Simulation summary

TaSiCSn [Pmm2, #25]
functional: DFT (PBEsol)
density of states within about 0.2 eV of the Fermi energy: 0.526 states/eV per atom